Computed values

Q: What does DD-PBE0 on HSE06 geometries give for a magnesium–titanium defect pair (Mg_Hf–Ti_Hf) in monoclinic HfO₂ [#14] (charge -1, spin 1/2, about C1 symmetry, nucleus: Hf with 7 O at 2.05 to 2.23 Å, 2.23 Å from the atom with the most spin) (remark: this charge is never the stable one; the isotropic part lacks core polarization)?
A: The ¹⁷⁷Hf Fermi contact hyperfine interaction is -16.8 MHz and the dipolar ¹⁷⁷Hf hyperfine coupling constant T (A∥ = a_iso + 2T) is -0.55 MHz.

Q: What does r2SCAN on HSE06 geometries give for an iron atom occupying a hafnium lattice site in HfSiO₄ [#141] (charge -1, spin 5/2, about D2d symmetry, nucleus: Hf with 8 O at 2.06 to 2.28 Å, 3.56 Å from the atom with the most spin, mean of 4 alike) (remark: hardly checked against measurements for such a metal; the isotropic part lacks core polarization)?
A: The ¹⁷⁷Hf Fermi contact hyperfine interaction is -0.93 MHz and the dipolar ¹⁷⁷Hf hyperfine coupling constant T (A∥ = a_iso + 2T) is 0.09 MHz.

Q: What does r2SCAN on HSE06 geometries give for a nitrogen–tungsten defect pair (N_O–W_Hf) in ordered Hf₀.₅Zr₀.₅O₂ [#7] (polar orthorhombic phase, Hf and Zr in alternate (001) planes, charge 0, spin 1/2, on the O site with 2 Hf and 1 Zr at a mean 2.11 Å, about C1 symmetry, nucleus: Hf with 7 O at 2.02 to 2.31 Å, 3.77 Å from the atom with the most spin) (remark: hardly checked against measurements for such a metal; the isotropic part lacks core polarization)?
A: The ¹⁷⁷Hf Fermi contact hyperfine interaction is 3.10 MHz and the dipolar ¹⁷⁷Hf hyperfine coupling constant T (A∥ = a_iso + 2T) is 0.66 MHz.

Task: estimate the DFT-HSE06 result for a germanium–hafnium defect pair (Ge_Si–Hf_Si) in beta-Si₃N₄ [#176] (charge -1, spin 1/2, about C1 symmetry, nucleus: Hf with 5 N at 2.00 to 2.66 Å, part of the defect and with the most spin) (remark: hardly checked against measurements for such a metal; this charge is never the stable one; the orbital term is left out, and may be large; the isotropic part lacks core polarization).
Answer: ¹⁷⁷Hf Fermi contact hyperfine interaction 36.1 MHz and dipolar ¹⁷⁷Hf hyperfine coupling constant T (A∥ = a_iso + 2T) 16.0 MHz